DFT results

- non-crystalline In–Ga–Zn oxide with [In]:[Ga]:[Zn] = 2:3:1, O atom (bonded to 1 In, 2 Ga and 1 Zn; 2.51 Å from the defect) at an O vacancy (charge +2; the missing O was bonded to 2 In, 1 Ga and 1 Zn; nearest metals In at 2.3 Å, Zn at 2.3 Å, In at 2.9 Å, Ga at 2.9 Å and Ga at 3.4 Å): HSE06 on r2SCAN geometries (remark: such values missed their lab check; a learned potential made the glass) ¹⁷O quadrupole coupling C_Q (eQV_zz/h) 2.17 MHz